{"formula": "ferroelectric t-PbTiO3(001) (P4mm) between (001)-oriented palladium plates with no voltage across them", "case": "16 cation planes thick, ending in TiO2 below and PbO above, fcc Pd strained to fit the film, abrupt single-domain model", "xc": "LDA on r2SCAN+rVV10 geometries", "remark": "not checked against measurements; carriers spilled into the film in r2SCAN+rVV10, so barriers and fields reflect a pinned band edge, not the interface", "ferroelectric modulation of the two-interface mean electron barrier (P↑ minus P↓) [eV]": 0.16}
{"formula": "intermediate of the gas-phase reaction Al(CH3CH(CH3)O)(CH3)2 + Si(NH2)(OSiH3)3 → Al(CH3)2(NH2) + Si(OSiH3)3(OCH(CH3)2)", "case": "singlet, with both the old and the new bonds; second reactant: a molecular model of an amino group on oxide; surface modeled: silicon oxynitride", "xc": "ωB97X-D3(BJ)", "r_Al–O (bond cleaved in the reaction) [Å]": 1.89, "Al-O MBO (bond broken on reaction)": 0.54, "r_Si–N (bond cleaved in the reaction) [Å]": 1.94, "Si-N MBO (bond broken on reaction)": 0.93, "d(Al–N) for the bond formed by the reaction [Å]": 1.91, "Mayer bond order of the new Al–N bond made by the reaction": 0.72}
{"formula": "ordered Sc0.125Al0.875N", "sg": "Cm, #8", "case": "point defect Y_Sc, ordered compound, μi set to the pure elements", "xc": "hybrid DFT (HSE06)", "remark": "a hybrid suits this metal reservoir poorly; not checked against measurements", "energy of defect formation with the Fermi level at the gap centre [eV]": 1.53, "favoured charge state with the Fermi energy at the middle of the band gap [e]": 0.00, "charge-state +1 formation energy (EF at the VB maximum) [eV]": 1.03, "charge-state 0 formation energy (EF at the VB maximum) [eV]": 1.53}
{"formula": "A-type La2O3", "case": "N_O–N_O, most favourable atomic arrangement for each defect charge", "xc": "DD-r2SCAN", "remark": "not checked against measurements", "Ω_rel for q = +2 with EF at the valence-band maximum [Å3]": 16.3, "ΔV_rel (q = +2, EF = EC) [Å3]": 17.2}
{"formula": "H–Si bond cleavage in adsorbed SiH, leaving H* and Si*, on tetragonal WSi2(112) with Si termination", "xc": "r2SCAN+rVV10//rev-vdW-DF2", "remark": "not checked against measurements", "reaction energy for separately adsorbed reactants and products [eV]": -0.38}
{"formula": "C in place of one Mo atom 2.1 Å below the Mo(110) surface", "case": "C relaxes off the site", "xc": "rev-vdW-DF2", "remark": "a host atom moved far off its site", "height of the carbon atom over the uppermost atoms of the pristine surface [Å]": -2.98, "C off-centering distance [Å]": 1.16, "shortest d(C–Mo) [Å]": 2.11, "net charge on carbon (Bader partitioning) [e]": -1.31, "maximum host-atom displacement [Å]": 1.47}
{"formula": "substitutional F on the O site in amorphous Ga-Zn-O (Ga:Zn = 5:1)", "case": "O site originally coordinated by three Ga atoms at 1.79, 1.88 and 1.91 Å", "xc": "HISS", "remark": "a learned potential made the glass; not checked against measurements; one site in one model", "V_O filling energy per ½F2 (charge 0 vacant, +1 occupied, εF at the CBM, negative if energy is released) [eV]": -2.08}
{"formula": "F⁻-induced Si–O bond scission in the SiO2 model cluster SiF3-OSiF3 in water", "case": "associative pathway, 3 additional explicit waters, etchant concentration 1 mol/L", "xc": "LC-ωPBE-D3(BJ)/SMD//B3LYP-D4", "remark": "this method missed its lab check; no saddle was found, so a constrained structure stands in for it", "ΔG‡(TS1) vs. separated reactants (Si–F formation, 25 °C) [kJ/mol]": 35.1}
{"formula": "amorphous indium zinc oxide (In:Zn = 2:1 in atomic ratio) with interstitial oxygen", "case": "at a site where it rests at charge 0 as a peroxide ion, with O bonded to In at 2.21 Å, In at 2.27 Å, In at 2.27 Å, and O bonded to In at 2.09 Å, In at 2.36 Å, In at 2.64 Å", "xc": "HISS", "remark": "a learned potential made the glass; not checked against measurements, and a related check on crystals missed; a single hole may be bound too weakly; one site in one model", "effective U parameter (correlation energy) [eV]": -1.04}
{"formula": "ZrN", "sg": "Fm-3m, #225", "case": "solute W atoms, chemical potentials bounded by the elemental phases or spontaneous vacancy formation, competing compounds not considered", "xc": "PBEsol on r2SCAN geometries", "remark": "not checked against measurements", "equilibrium interstitial diffusion activation energy Q in the Zr-rich limit, measured from its lowest-energy site [eV]": 8.98, "equilibrium interstitial diffusion activation energy Q in the N-rich limit, measured from its lowest-energy site [eV]": 11.95}
{"formula": "the aqueous equilibrium [Bi(NH3)2(H2O)6]³⁺ + NH3 ⇌ [Bi(NH3)3(H2O)3]³⁺ + 3 H2O", "xc": "DLPNO-CCSD(T)/CBS//B3LYP-D4 plus ωB97M-V/SMD solvation with no outer waters", "remark": "the same calculation in ωB97M-V/SMD missed its lab check; the method's mean absolute error on like measurements is 9.5 log units", "decadic logarithm of the complexation constant at 25 °C": 6.7}
{"formula": "aqueous [In(NO3)3(H2O)3]", "case": "octahedral, singlet, ligand bound by 3 O; ligand, in any protonation state: nitrate", "xc": "B3LYP-D4/C-PCM with no outer waters", "shortest In–O(ligand) bond length [Å]": 2.190, "longest bond length from In to the ligand's O [Å]": 2.211, "shortest In–OH2 bond length [Å]": 2.194, "maximum In–O distance to coordinated water [Å]": 2.205}
{"formula": "amorphous In2O3", "case": "O atom (bonded to 4 In; 3.33 Å from the defect) at an O vacancy holding one H (charge +1; as H on metal; the missing O was bonded to 3 In; nearest metals In at 1.9 Å, In at 2.3 Å, In at 2.4 Å, In at 3.4 Å and In at 4.0 Å)", "xc": "HSE06 on r2SCAN geometries", "remark": "such values missed their lab check; a learned potential made the glass", "oxygen-17 quadrupolar coupling C_Q [MHz]": 4.86}
{"formula": "MnP-type NiSi(010) under a thin melt-quenched Ru layer", "case": "layer of 30 atoms per nm², mean of 2 samples, 114 Å² surface cell", "xc": "DFT (r2SCAN)", "remark": "not checked against measurements; a learned potential made the layer; so thin a layer can crystallize, which makes the result depend on the cell", "share of surface-reflected electrons that conserve k∥": 0.39, "fraction of electron reflection that is interband": 0.60}
{"formula": "diamond (C)", "case": "point defect Pt_C, net charge +2 e", "xc": "HSE06 (partly with r2SCAN force constants) + T-matrix", "remark": "not checked against measurements; from a small supercell, whose images affect the defect strongly", "resonance frequency for phonon scattering [THz]": 4.6}
{"formula": "monoclinic ZrO2", "case": "point defect O_i, most favourable atomic arrangement for each defect charge", "xc": "DD-r2SCAN", "remark": "not checked against measurements", "lowest of the three principal elastic dipole components, charge -2, Fermi level pinned to the VBM (positive = lattice dilation) [eV]": -0.6, "median eigenvalue of Pij for q = -2 and EF = Ev (positive = lattice expansion) [eV]": 0.3, "largest elastic dipole eigenvalue at charge -2, Fermi energy at the valence-band maximum (positive if the lattice expands) [eV]": 11.4}
{"formula": "silanol-terminated α-quartz SiO2(0001) slab (geminal SiOH: 9.7 nm⁻²)", "case": "I atom (bonded to Hf; one of 4 alike) of intact adsorbed HfI4, adsorbate coverage of 0.70 per nm²", "xc": "PBEsol ΔSCF on r2SCAN+rVV10 geometries", "remark": "its lab check passed, but had no case like this", "EB(I 3d5/2) (adsorbate-free surface E_vac = 0, calibrated to one experimental line) [eV]": 625.18}
{"formula": "B1 LaTe", "case": "r²SCAN geometry", "xc": "LAK", "remark": "without dispersion, so weakly bound layers or chains may lie too far apart", "⟨vF⟩ [×10⁵ m/s]": 7.39}
{"formula": "InGaZnO4", "sg": "P2/m", "case": "Al on Ga's site next to interstitial O, Ga and Zn ordered in rows, charge +2, atom: Zn with 5 O at 1.94 to 2.29 Å, 2.8 Å from the defect", "xc": "DFT (r2SCAN)", "ground-state Bader charge of Zn [e]": 1.33, "change in Zn Bader charge relative to the perfect crystal [e]": 0.00}
{"formula": "4H-SiC", "case": "point defect Bi_Si, 4H structure, h site of the Si sublattice, defect charge +1, 1 × 10^20 defects per cm³, scattering by free carriers omitted", "xc": "PBEsol (partly with r2SCAN force constants) + T-matrix and Boltzmann transport", "remark": "the same calculation in r2SCAN missed its lab check on dopants that give free carriers; from a small supercell, whose images affect the defect strongly", "mean phonon-defect scattering rate at 2 THz (mass perturbation only) [ns⁻¹]": 6.3, "mean phonon-defect scattering rate at 3 THz (mass perturbation only) [ns⁻¹]": 110, "mean phonon-defect scattering rate at 4 THz (mass perturbation only) [ns⁻¹]": 800, "mean phonon-defect scattering rate at 6 THz (mass perturbation only) [ns⁻¹]": 100, "mean phonon-defect scattering rate at 8 THz (mass perturbation only) [ns⁻¹]": 59, "mean phonon-defect scattering rate at 12 THz (mass perturbation only) [ns⁻¹]": 68}
{"formula": "bare TiSi2 (C54) (001)", "case": "reaction RuO4 → Ru* + O* + O* + O* + O* (in which further bonds part too), 1.57 nm² supercell", "xc": "RPBE//r2SCAN+rVV10", "remark": "r2SCAN+rVV10 missed its lab check on barriers; a higher saddle may lie on the way; a lower path may exist; other bonds change too; the slab has a lower form", "ETS relative to the separated reactants [eV]": -7.84, "max ΔE‡ from a minimum on the path [eV]": 0.00}
{"formula": "N_O in amorphous In-Ga-Zn-O (In:Ga:Zn = 3:2:1)", "case": "at an O site with original bond lengths of 1.86 and 1.95 Å (Ga–O) and 2.15 Å (In–O)", "xc": "HISS", "remark": "a learned potential made the glass; not checked against measurements, and a related check on crystals missed; a single hole may be bound too weakly; one site in one model", "effective U parameter (correlation energy) [eV]": 0.48}
{"formula": "reaction 4 PtSi(s) + PtF6(g) → 5/2 Pt2Si(s) + 3/2 SiF4(g)", "xc": "optB88-vdW//rev-vdW-DF2", "remark": "this method missed its lab check, putting depositions too far uphill", "electronic energy change of the reaction, ΔE [eV]": -16.14, "ΔrG at 200 °C, pi = 1 bar for every gas [eV]": -16.28, "ΔrG at 300 °C, pi = 1 bar for every gas [eV]": -16.31, "ΔrG at 400 °C, pi = 1 bar for every gas [eV]": -16.35}
{"formula": "Zr in place of one Si atom in the top plane of the Si-terminated tetragonal MoSi2(112) surface", "xc": "BEEF-vdW on rescaled rev-vdW-DF2 geometries", "remark": "the same calculation in rev-vdW-DF2 missed its lab check on pure metals", "substitutional energy of Zr at the Si site (μ_Zr and μ_Si from the pure solids) [eV]": -0.31, "E_seg (vs. equivalent site 4.4 Å deep, negative when this site is preferred) [eV]": -1.64}
{"formula": "bare Ru(0001)", "case": "reaction Ru(tmm)(CO)3 → C7H5O3Ru* + H* (by C-H scission; Ru(tmm)(CO)3 = tricarbonyl(trimethylenemethane)ruthenium) at a full inhibitor layer of butanal (bound by butanal → C4H7O* + ½ H2; 3.8 per nm²), 1.57 nm² cell, gas at 10 Pa", "xc": "transition-state theory on r2SCAN+rVV10", "remark": "not checked against measurements; the inhibitors move aside, over an unknown barrier; with estimated vibrations", "Arrhenius Ea of the reaction from the adsorbed state at 250 °C [eV]": 0.99, "log10(A / s⁻¹) for the reaction from the adsorbed state at 250 °C": 12.5, "lg(k/s⁻¹) for the reaction starting from the adsorbed state, 250 °C": 2.9, "common logarithm of the rate coefficient for the reverse process (per second) at 250 °C": 6.2, "base-10 logarithm of the reactive sticking coefficient, 250 °C": -9.8}
{"formula": "amorphous-phase Ga2O3", "case": "Ga atom (bonded to 4 O; 3.46 Å from the defect) at an O vacancy holding two H (charge 0; as two H on metals; the missing O was bonded to 3 Ga; nearest metals Ga at 1.7 Å, Ga at 1.9 Å, Ga at 2.1 Å, Ga at 2.9 Å and Ga at 3.2 Å)", "xc": "HSE06 on r2SCAN geometries", "remark": "such values missed their lab check; a learned potential made the glass", "⁷¹Ga QCC (C_Q) [MHz]": -17.9}
{"formula": "gas-phase dissociative ionization e⁻ + GeF4(py) → GeF4 + pyridine⁺ + 2 e⁻", "case": "py: pyridine", "xc": "r2SCAN-D4//ωB97X-D3(BJ)", "remark": "not checked against measurements", "thermochemical threshold at 0 K [eV]": 9.70}
{"formula": "a regular Si-O bond near the interface of HfO2/SiO2 on Si(001)", "case": "1.7 Å into the amorphous SiO2 from interface 1, the upper (001) face of Si against SiO2, total charge 0, reaction: among the atoms of Si-O + H2O, a step that breaks Hf-O and O-H and forms O-H and Si-O", "xc": "hybrid DFT (HSE06)", "remark": "one path at one site in one model; a more direct path may be much lower; an end point may not be fully relaxed; not checked against measurements", "Ea,fwd [eV]": 3.00, "reverse activation energy [eV]": 0.59}
{"formula": "defective TiO2 (structure type α-PbO2) with 1 O missing and 1 Ti substituted by Mg in 8 f.u.", "case": "most stable arrangement identified, cell fully relaxed at 0 GPa", "xc": "HSE06 on r2SCAN+rVV10 geometries", "remark": "the same calculation in r2SCAN+rVV10 missed its lab check; these methods wrongly put other TiO2 phases below rutile; the α-PbO2-type cell's phonons weren't tested", "energy difference ΔE relative to the rutile structure [meV per formula unit]": 20.7}
{"formula": "EtOH adsorbed on bare Si0.5Ge0.5(100), with buckled dimers (p(2×2))", "case": "molecular adsorbate, areal density 0.82 nm⁻²", "xc": "r2SCAN+rVV10", "remark": "one random arrangement of the alloy", "net Bader charge of the adsorbate [e]": -0.06, "adsorption-induced vacuum level shift [eV]": -0.74}
{"formula": "Co(0001) (clean surface)", "case": "surface Co atom (bonded to 9 Co, and to 2 O of the adsorbate; 0.2 Å above the adsorbate-free surface's top heavy atom) beside reacted H2O2 (split into 2 × OH (on Co)), adsorbate coverage of 1.19 per nm²", "xc": "r2SCAN ΔSCF on r2SCAN+rVV10 geometries", "remark": "its calibration, in a metal, may not carry over; other products may be lower; about the mean of a spin-split line", "EB(Co 2p3/2) (EF = 0, calibrated to one experimental line) [eV]": 778.35}
{"formula": "ordered Hf0.5Zr0.5O2", "sg": "Pc, #7", "case": "point defect W_Hf, alloy with ordered site occupancies, energetically preferred defect structure taken separately for each charge", "xc": "hybrid DFT (HSE06)", "remark": "not checked against measurements", "Ω_rel for q = +1 with EF at the valence-band maximum [Å3]": -4.5, "ΔV_rel (q = +1, EF = EC) [Å3]": -2.8}